DFT results

| formula | system | method | remark | result |
|---|---|---|---|---|
| amorphous-phase CaMgSi2O6 | reaction Mg-O + H2O → Mg-OH + H-O of one molecule with one Mg-O bond, at one 1.91 Å bond picked as typical, with the attacked Mg bonded to 4 O, and the leaving O to 1 Si, 1 Mg and 1 Ca at angles of 98° and 142° to the bond, with the molecule beside it, before it reacts | r2SCAN+rVV10 | a learned potential made the glass; other bonds change too | Bader charge of the attacked Mg 1.68 e; Bader charge of the leaving O -1.60 e; Bader charge of the molecule's O -1.37 e; Bader charge of the transferred H 0.63 e |
| amorphous MgSiO3 | reaction Mg-O + HF → Mg-F + H-O of one molecule with one Mg-O bond, at one 2.02 Å bond picked for a low product, with the attacked Mg bonded to 5 O, and the leaving O to 1 Si and 2 Mg at angles of 91° and 137° to the bond, with the molecule beside it, before it reacts | r2SCAN+rVV10 | a learned potential made the glass; other bonds change too | Bader charge of the attacked Mg 1.73 e; Bader charge of the leaving O -1.63 e; Bader charge of the molecule's F -0.82 e; Bader charge of the transferred H 0.69 e |
| amorphous-phase MgAl2O4 | reaction Mg-O + H2O → Mg-OH + H-O of one molecule with one Mg-O bond, at one 2.2 Å bond picked as typical, with the attacked Mg bonded to 5 O, and the leaving O to 2 Al and 2 Mg at angles of 90°, 95° and 106° to the bond, with the molecule beside it, before it reacts | r2SCAN+rVV10 | a learned potential made the glass; other bonds change too | Bader charge of the attacked Mg 1.68 e; Bader charge of the leaving O -1.65 e; Bader charge of the molecule's O -1.44 e; Bader charge of the transferred H 0.63 e |